DFT results

crystal & system & theory & remark & contact hyperfine parameter for O-17 [MHz] & ¹⁷O hyperfine tensor eigenvalue closest to zero [MHz] & ¹⁷O HFC tensor principal value of intermediate magnitude [MHz] & oxygen-17 principal hyperfine parameter A of largest magnitude [MHz] \\
\hline
am-InGaZnO4 & O atom (neighbours Ga at 1.90 Å (which has 5 O), Zn at 1.98 Å (3 O), In at 2.19 Å (4 O), In at 2.42 Å (4 O); 2.84 Å from the defect) at an O vacancy (charge +1; the missing O was bonded to 2 In, 1 Ga and 1 Zn; nearest metals Zn at 2.2 Å, In at 2.2 Å, In at 2.4 Å, Ga at 2.8 Å and Zn at 3.2 Å) & DFT-r2SCAN & not checked against measurements; a learned potential made the glass; it may ionize in a larger cell; this form is never the stable one in HSE06 & -107 & -96.0 & -97.0 & -129 \\
non-crystalline Ga-Zn oxide of metal composition Ga:Zn = 1:1 & O atom (neighbours Ga at 1.84 Å (which has 3 O), Ga at 1.98 Å (5 O), Zn at 1.98 Å (4 O); 2.78 Å from the defect) at an O vacancy holding one H (charge 0; as H on metal; the missing O was bonded to 2 Ga and 1 Zn; nearest metals Ga at 1.6 Å, Ga at 2.0 Å, Zn at 2.2 Å, Ga at 3.3 Å and Ga at 3.5 Å) & HSE06 on r2SCAN geometries & not checked against measurements; a learned potential made the glass; it may ionize in a larger cell; this form is never the stable one in HSE06 & -75.0 & -63.0 & -64.0 & -100 \\
non-crystalline In-Zn oxide of metal composition In:Zn = 1:1 & O atom (neighbours Zn at 1.93 Å (which has 4 O), Zn at 1.96 Å (4 O), In at 2.06 Å (5 O), Zn at 2.23 Å (4 O); 2.31 Å from the defect) at interstitial H (charge 0; as H on metal; nearest metals Zn at 1.7 Å, Zn at 1.9 Å, Zn at 2.5 Å, Zn at 3.1 Å and Zn at 3.1 Å) & DFT-r2SCAN & a learned potential made the glass; the structure isn't a minimum in HSE06; this form is never the stable one in HSE06 & -49.4 & -34.7 & -34.9 & -78.6 \\
amorphous InGaZnO_x (In/Ga/Zn molar ratio 1/3/2) & O atom (neighbours Ga at 1.89 Å (which has 4 O), Ga at 1.95 Å (3 O), In at 2.24 Å (6 O), In at 2.32 Å (6 O); 3.28 Å from the defect) at an O vacancy holding one H (charge 0; as H on metal; the missing O was bonded to 2 Ga and 1 Zn; nearest metals Ga at 1.7 Å, Zn at 1.9 Å, Ga at 1.9 Å, Ga at 2.9 Å and Zn at 3.5 Å) & DFT-r2SCAN & not checked against measurements; a learned potential made the glass; this form is never the stable one in HSE06 & -71.6 & -59.9 & -60.1 & -94.9 \\
amorphous InGaZnO_x (In/Ga/Zn molar ratio 5/1/6) & O atom (neighbours In at 2.09 Å (which has 6 O), In at 2.14 Å (4 O), In at 2.19 Å (6 O), In at 2.38 Å (6 O); 3.1 Å from the defect) at an O vacancy (charge +1; the missing O was bonded to 4 In; nearest metals In at 1.7 Å, In at 2.2 Å, In at 2.3 Å, In at 2.4 Å and Zn at 3.7 Å) & DFT-r2SCAN & not checked against measurements; a learned potential made the glass; it may ionize in a larger cell; this form is never the stable one in HSE06 & -46.3 & -40.0 & -40.5 & -58.4 \\
amorphous InGaZnO_x (In/Ga/Zn molar ratio 1/1/2) & O atom (neighbours Ga at 1.79 Å (which has 3 O), Zn at 1.96 Å (4 O), Zn at 2.00 Å (4 O); 2.65 Å from the defect) at an O vacancy (charge +1; the missing O was bonded to 2 Ga and 1 Zn; nearest metals Ga at 1.6 Å, Ga at 2.0 Å, Zn at 2.3 Å, Zn at 3.5 Å and Ga at 3.6 Å) & HSE06 on r2SCAN geometries & not checked against measurements; a learned potential made the glass; this form is never the stable one in HSE06 & -33.0 & -20.0 & -20.6 & -58.4 \\
amorphous InGaZnO_x (In/Ga/Zn molar ratio 4/1/1) & O atom (neighbours In at 2.15 Å (which has 5 O), In at 2.18 Å (5 O), Zn at 2.20 Å (5 O), In at 2.34 Å (6 O); 6.32 Å from the defect) at an O vacancy holding one H (charge 0; as H on metal; the missing O was bonded to 3 In and 1 Zn; nearest metals Zn at 1.6 Å, In at 2.1 Å, In at 2.2 Å, In at 3.6 Å and In at 3.6 Å) & LAK on r2SCAN geometries & not checked against measurements; a learned potential made the glass; this form is never the stable one in HSE06 & -54.5 & -38.7 & -39.0 & -85.8 \\
non-crystalline In-Zn oxide of metal composition In:Zn = 1:2 & O atom (neighbours Zn at 2.05 Å (which has 4 O), In at 2.12 Å (5 O), In at 2.12 Å (6 O), Zn at 2.16 Å (5 O); 2.39 Å from the defect) at an O vacancy holding two H (charge +1; as two H on metals; the missing O was bonded to 2 In and 2 Zn; nearest metals Zn at 1.9 Å, In at 2.1 Å, In at 2.3 Å, Zn at 3.0 Å and Zn at 3.4 Å) & HSE06 on r2SCAN geometries & a learned potential made the glass; this form is never the stable one in HSE06 & -27.4 & -9.7 & -9.8 & -62.6 \\
amorphous Ga-Zn oxide (Ga:Zn = 5:1) & O atom (neighbours Ga at 1.84 Å (which has 4 O), Ga at 1.89 Å (5 O), Ga at 2.03 Å (5 O); H at 1.88 Å; 1.88 Å from the defect) at interstitial H (charge 0; as H on metal; nearest metals Ga at 2.0 Å, Ga at 2.4 Å, Ga at 2.9 Å, Ga at 3.0 Å and Ga at 3.0 Å) & LAK on r2SCAN geometries & a learned potential made the glass; this form is never the stable one in HSE06 & -89.0 & -64.0 & -64.0 & -138 \\
non-crystalline In-Ga oxide of metal composition In:Ga = 1:5 & O atom (neighbours Ga at 1.86 Å (which has 3 O), Ga at 1.90 Å (4 O), Ga at 1.92 Å (4 O); 2.14 Å from the defect) at an O vacancy (charge +1; the missing O was bonded to 1 In and 2 Ga; nearest metals Ga at 1.7 Å, In at 1.9 Å, Ga at 2.3 Å, Ga at 3.2 Å and Ga at 3.4 Å) & DFT-r2SCAN & not checked against measurements; a learned potential made the glass; this form is never the stable one in HSE06 & -70.1 & -58.0 & -58.4 & -93.7 \\
non-crystalline Ga-Zn oxide of metal composition Ga:Zn = 2:1 & O atom (neighbours Ga at 1.90 Å (which has 4 O), Ga at 1.90 Å (4 O), Ga at 1.95 Å (3 O); 2.99 Å from the defect) at an O vacancy (charge +1; the missing O was bonded to 2 Ga and 1 Zn; nearest metals Ga at 1.5 Å, Zn at 2.3 Å, Ga at 2.4 Å, Ga at 3.0 Å and Ga at 3.1 Å) & HSE06 on r2SCAN geometries & not checked against measurements; a learned potential made the glass; this form is never the stable one in HSE06 & -79.1 & -68.5 & -69.2 & -99.8 \\
am-Ga2O3 & O atom (neighbours Ga at 1.80 Å (which has 4 O), Ga at 1.85 Å (4 O); 2.67 Å from the defect) at an O vacancy (charge +1; the missing O was bonded to 3 Ga; nearest metals Ga at 1.5 Å, Ga at 1.8 Å, Ga at 2.3 Å, Ga at 3.2 Å and Ga at 3.3 Å) & HSE06 on r2SCAN geometries & not checked against measurements; a learned potential made the glass; this form is never the stable one in HSE06 & -33.9 & -12.2 & -12.9 & -76.7 \\
amorphous In-Ga-Zn oxide (In:Ga:Zn = 1:1:4) & O atom (neighbours Zn at 1.84 Å (which has 3 O), Zn at 1.94 Å (4 O), Zn at 1.95 Å (4 O); 2.95 Å from the defect) at an O vacancy (charge +1; the missing O was bonded to 1 Ga and 3 Zn; nearest metals Ga at 1.7 Å, Zn at 1.7 Å, Zn at 2.2 Å, Zn at 2.6 Å and Zn at 2.9 Å) & HSE06 on r2SCAN geometries & not checked against measurements; a learned potential made the glass; this form is never the stable one in HSE06 & -18.6 & -5.6 & -5.9 & -44.2 \\